{"compound": "columbite ferrous niobate", "method": "r2SCAN+U", "remark": "In frozen waves, with the same functional and other k-points, the mode nearest to the one at 92i cm⁻¹ lies at 106i, so that frequency is doubtful", "% change in a per 1% change in cell volume": 0.29, "percentage b-axis strain at 1% volumetric strain": 0.41, "percentage lattice strain Δc/c at 1% volume dilatation": 0.30}
{"compound": "V3K2O8 fresnoite", "method": "r2SCAN+U and HSE06", "elastic stiffness C11 [GPa]": 122, "elastic stiffness C12 [GPa]": 60.6, "elastic stiffness C13 [GPa]": 21.5, "elastic stiffness C33 [GPa]": 30.8, "elastic stiffness C44 [GPa]": 9.2, "elastic stiffness C66 [GPa]": 41.9}